We ran r2SCAN+rVV10 on the etch step (*O)3SiF + H2O(g) → (*O)2SiF(OH) + *OH (H2O breaking the Si-O back bond; biaxially strained by +4%) on α-cristobalite SiO2(101) surface with 4.9 single silanols/nm² (1.76 nm² cell) (remark: the reference surface relaxed to a lower form) and found that its Si-O distance at the transition state (a bond that the reaction forms) is 1.78 Å, its O-H distance at the transition state (a bond that the reaction forms) is 1.28 Å, its scissile O–H bond length in the transition structure is 1.15 Å, its scissile Si–O bond length in the transition structure is 1.87 Å and its lower limit of the transition-state imaginary vibrational frequency is 917 cm^-1.
We ran r2SCAN+rVV10 on the band of the O-H stretch of OH bonded to Ga (the higher in wavenumber of 2 such; one mode per cell) at the reacting site after the step O-GaMe2* + H2O → O-GaMe(OH)* + CH4 (earlier: GaMe3 binds at O-H and loses Me as CH4) on amorphous InGaZnO4 surface with 6.9 OH groups per nm² (1.2 nm² cell) (remark: such values missed their lab check in r2SCAN+rVV10; one small patch, and a learned potential made the glass; the product may have lower forms) and found that its harmonic vibrational frequency is 3800 cm^-1, its fundamental frequency in the Morse oscillator model is 3614 cm^-1 and its harmonic frequency of the deuterated isotopologue (D replacing H) is 2766 cm^-1.
We ran hybrid DFT (HSE06) on Mg on Ti's site next to N on O's site in anatase TiO2 [I41/amd] (charge 0, spin 1/2, about Cs symmetry, nucleus: N with 1 O at 1.36 Å and 2 Ti at 1.95 to 2.02 Å, part of the defect and with the most spin) (remark: the sign means little, as η is near 1) and found that its ¹⁴N nuclear quadrupole coupling constant is -4.83 MHz and its quadrupolar asymmetry parameter η_Q is 0.96.
When the Ti_{Ge} defect in hexagonal germania (charge +1, spin 1/2, about C1 symmetry, nucleus: O with 1 Ge at 1.76 Å and 1 Ti at 1.76 Å, 2.88 Å from the atom with the most spin) is calculated with hybrid DFT (HSE06) (remark: a lower, rearranged state exists), the isotropic hyperfine parameter a for ¹⁷O is -2.90 MHz, the anisotropic part b of the ¹⁷O hyperfine interaction (A∥ = a_iso + 2b) is -4.82 MHz, the ¹⁷O NQCC is -4.65 MHz, the quadrupolar asymmetry parameter η_Q is 0.42, the Voronoi spin population of the atom is 0.027 electrons and the l = 0 projected spin population in the atom's PAW sphere is 0.001 electrons.
When the decomposition of surface-bound CCHCH2CHCCH2CH2CO to surface-bound CCHCH2CHCCHCH2CO and hydrogen adatom on Pt(111) is calculated with r2SCAN+rVV10//rev-vdW-DF2 (remark: the same calculation in rev-vdW-DF2 missed its lab check), the transition-state energy relative to the adsorbed reactant is 0.96 eV.
We ran DFT (r2SCAN) on a gallium dangling bond back-bonded to three nitrogen atoms near the interface of SiO2 on polar GaN faces (0.7 Å into the GaN from interface 1, the Ga face, (0001), of GaN against SiO2, total charge 0, reaction: among the atoms of Ga-H + HF, a step that breaks Ga-H and F-H and forms Ga-F, Ga-H and H-H) (remark: one path at one site in one model; a more direct path may be much lower; an end point may not be fully relaxed; r2SCAN's zero-point terms may not suit the hybrids; not checked against measurements) and found that its transition-state energy E_TS referenced to the isolated neutral passivated dangling bond and HF(g) is -0.60 eV.
When RuCl2(CO)3 adsorbed on Ru/Si-terminated CsCl-type RuSi(110) precovered with 6.2 CH3 per nm² (0.97 nm² cell) is calculated with r2SCAN+rVV10//rev-vdW-DF2 (remark: the same calculation in rev-vdW-DF2 missed its lab check on clean surfaces; the surface itself rearranges; the layer rearranges into a higher form than its reference, and a lower one may exist; an adsorbed state may be short-lived), the adsorption energy, with more negative values meaning stronger binding is -1.78 eV and the change in adsorption energy relative to the clean surface (positive = weaker binding) is 1.59 eV.
When N on Al's site in wurtzite AlN [P63mc] (charge +3, Cs symmetry, local vibrational mode: the highest of 2, mainly a stretch of N-N) is calculated with DFT (r2SCAN), the ν_harm(¹⁵N) − ν_harm(¹⁴N) for isotopic substitution of the defect N is -24.5 cm^-1 and the Δω_harm (¹⁴N → ¹⁵N, one N at 1.34 Å from the defect N) is -8.0 cm^-1.
When the reaction Ti(CH3)(Cp)* → Ti(Cp)* + CH3* on Si/Ti-terminated Ti5Si3(0001) is calculated with r2SCAN+rVV10//rev-vdW-DF2 (remark: the same calculation in rev-vdW-DF2 missed its lab check; run without spin, with rev-vdW-DF2's change with spin added; the program warned about an electronic state), the transition-state energy relative to the adsorbed reactant is 0.68 eV.
We ran DD-PBE0 on HSE06 geometries on the Mn_{Ga} defect in gallium arsenide (charge 0, spin 2, about C3v symmetry, nucleus: Ga with 4 As at 2.43 to 2.46 Å, 4.04 Å from the atom with the most spin, mean of 6 alike) (remark: the isotropic part lacks core polarization) and found that its isotropic hyperfine parameter a(⁶⁹Ga) is 20.5 MHz and its axial hyperfine coupling constant b of ⁶⁹Ga (with A∥ = a + 2b) is 0.85 MHz.
When InMe3 adsorbed on fluorinated wurtzite ZnO(0001), with 5.6 bridging F per nm² (coverage 0.92 per nm², intact) is calculated with r2SCAN+rVV10 (remark: not checked against measurements; the slab has an unscreened polarization field; at best metastable, as a reacted form is lower in r2SCAN+rVV10; a bond of the surface opens), the E_ad (negative values indicate attraction to the surface) is -1.60 eV.
When interstitial O near the interface of SiO2 on Si0.75Ge0.25(001) strained to Si (0.8 Å into the Si0.75Ge0.25 from interface 2, bonded to 2 Si at charge 0, bonded to 2 Si at charge -2) is calculated with TASK (remark: one site in one model; its rebonding leaves an atom further out short of a bond; the same calculation in HSE06 missed its lab check), the effective correlation energy U for defect charge q = -1 is -4.35 eV.